{"formula": "tetragonal Ag1 Pt1 Ti1", "sg": "I4mm", "case": "fixed TiNiAg cell", "xc": "HSE12s", "lowest Γ-point phonon frequency excluding acoustic modes (imaginary reported as negative) [cm^-1]": 164.6}